isolated (11-20)-oriented La₂O₃ film with 12 cation layers, taken from the hexagonal P-3m1 structure, indices based on a 3.9 × 3.9 × 6.1 Å unit cell, bare surfaces by r²SCAN+rVV10 (remark: not checked against measurements; the k-mesh can miss a band edge) => electron affinity (from the bulk band edge, mean of both faces) 0.14 eV
vanadium disilicide in P6₂22, no. 180, freestanding 1.05 nm thick membrane with (0001) surface orientation, made, 5-layer slab by r²SCAN (remark: not checked against measurements; magnetic here, unlike the bulk, perhaps spuriously) => excess energy over the bulk crystal (0 K) 0.309 eV/atom, excess energy per nominal surface area (0 K) 2.09 J/m²
m-HfO₂(001)/a-SiO₂ heterostructure, Hf atom (bonded to 4 O at 1.94 to 2.23 Å and 1 Hf at 3.23 Å; 1.7 Å from the defect's centre; 1.0 Å into the monoclinic HfO2 from the interface) at an O vacancy (charge 0; 0.8 Å into the monoclinic HfO2 from the interface) in a stack by HSE06 ΔSCF (remark: atoms' shifts narrowly missed their lab check; one small model of the interface; the frozen core made Hf's shifts 21% too large in test molecules) => core-level Hf 4f binding-energy shift (relative to the same atom without the defect) -0.59 eV
aluminum arsenide in F-43m, no. 216, Zn_Al substitutional defect at a 90° Shockley partial with As core, Burgers vector 1/6⟨112⟩, line along ⟨110⟩, glide plane (111), core structure: glide set, with the double-period reconstruction, one defect per 16.1 Å of line by HSE06 on r²SCAN geometries (remark: the same calculation in r2SCAN missed its lab check in Si; includes the potential of a charged line, which depends on the cell) => binding energy to the dislocation (positive if they attract, charge -1) 0.69 eV
non-crystalline Ga-Zn oxide of metal composition Ga:Zn = 5:1, Ga atom (bonded to 6 O; 3.92 Å from the defect) at interstitial H (charge +1; as a hydroxyl; nearest metals Ga at 2.3 Å, Ga at 2.8 Å, Ga at 2.9 Å, Zn at 2.9 Å and Ga at 3.1 Å) by r²SCAN (remark: not checked against measurements; a learned potential made the glass; without the cell's charged background, about 0.2 eV higher per unit of positive charge; with the core hole its sign may differ) => initial-state Ga 1s binding-energy shift (relative to its element's mean in the defect-free film) -0.30 eV, initial-state Ga 1s binding-energy shift (relative to the same atom without the defect) -0.11 eV
Ge(001)-(2×1):H surface, apart from the reacting sites, reaction GeCl4(g) → GeCl3* + Cl* (dissociative adsorption; GeCl3 goes to the Sn atom and Cl to the Ge atom) at neighbouring atoms of two dimers in one row (bare Ge and bare Sn), 2.56 nm² supercell by r²SCAN+rVV10 => Ge-Sn distance at the transition state (a bond that the reaction forms) 3.53 Å, Cl-Ge distance at the transition state (a bond that the reaction forms) 2.62 Å, Ge-Cl distance at the transition state (a bond that the reaction breaks) 2.24 Å, lower bound on the transition state's imaginary frequency 103 cm-1
amorphous mixed oxide of indium, gallium and zinc in the atomic proportions 2:1:3, Zn atom (bonded to 4 O at 1.94 to 2.02 Å), non-defective cell, melt-quench realization 3 by HSE06 on r²SCAN geometries (remark: such values missed their lab check; a learned potential made the glass) => quadrupole coupling C_Q of ⁶⁷Zn 21.4 MHz
interfacial N dangling bond backed by three Ga, with F added, in SiO₂ on the polar faces of GaN, SiO₂/GaN interface 2, nitrogen-polar (000-1) orientation of the GaN, 1.0 Å into the GaN by r²SCAN (remark: one site in one model; the site was built around H, so may be tight; a lower structure may be missing; the passivant doesn't stay bonded at the defect; the defect moves or rebonds away from this site; not checked against measurements) => passivation reaction energy (negative if exothermic) exchanging atoms with F2 molecules (Fermi level at mid-gap of GaN) -1.33 eV, passivation reaction energy (negative if exothermic) from HF, releasing 1/2 H2 (Fermi level at mid-gap of GaN) 1.49 eV
titanium nitride in Fm-3m, no. 225, substitutional osmium on the nitrogen site (Os_{N}) by r²SCAN => Bader charge of Os -1.42 e, magnetic moment of Os 0 μB, relaxation volume 16.1 Å³, shortest Os-Ti distance 2.31 Å
beta-Si3N4 in P63/m, Tc on Si's site, charge -2, spin 1/2, about C1 symmetry, nucleus: N with 2 Si at 1.64 Å and 1 Tc at 2.05 Å, 2.05 Å from the atom with the most spin by DD-PBE0 on HSE06 geometries (remark: the sign means little, as η is near 1) => quadrupole coupling eQVzz/h of ¹⁴N -1.10 MHz
CH₃OH* → CH₂OH* + H* on Mo(110) already carrying 12.5 × 10¹⁴ CO/cm², supercell area of 1.12 nm² by optB88-vdW//rev-vdW-DF2 (remark: the same calculation in rev-vdW-DF2 missed its lab check on clean surfaces' barriers) => activation barrier from the adsorbed reactant 1.26 eV, reverse activation barrier from the separately adsorbed products 0.62 eV, energy of the transition state relative to the gas-phase reactant 0.85 eV, energy of the transition state less that on the clean surface, both relative to the gas 0.94 eV
clean Co(0001), Mo atom (in Cl2Mo; bonded to 2 Cl, and to 4 Co of the surface) of the adsorbed product of the step MoCl3* → MoCl2* + Cl* (earlier: MoCl5 dissociates at its bond to Cl, then the fragment gives Cl to the face), adsorbed at an areal density of 1.19/nm² by r²SCAN on r²SCAN+rVV10 geometries (remark: the product may have lower forms) => Bader charge of Mo (ground state) 0.98 e, local spin moment of Mo (ground state) -0.45 μB